Simulation summary

According to r2SCAN, the Mn-O pair (Mn on Al's site and O off-centre on a vacant Ni site) in NiAl in Pm-3m (CsCl type structure, 108-site supercell, 4.52 Å apart, on lattice sites 4.75 Å apart, sharing no host neighbours, O beside 4 Al and 1 Ni) has a minimum O-Al distance of 1.97 Å and a displacement of O from the ideal lattice site of 1.17 Å.